Calculated properties

Task: estimate the SevenNet-l3i5+D3(BJ) (machine-learned potential) result for Gd2Si2O7 in C2/m.
Answer: formation energy -3.25 eV per atom

Task: estimate the PET-OMat-S (machine-learned potential) result for RuW4Ta5 in P4/mmm.
Answer: formation energy -0.17 eV per atom